With DFT-HSE06, we obtain for Ag$_2$AuSn$_4$ (C2/m, monoclinic) a calculated E$_g$ of 0.00 eV.

With r2SCAN+D3(BJ), we obtain for a sheet of Y2CI2 (R-3m) (1 layer) a hole effective mass (harmonic mean over directions) of 0.379 m₀.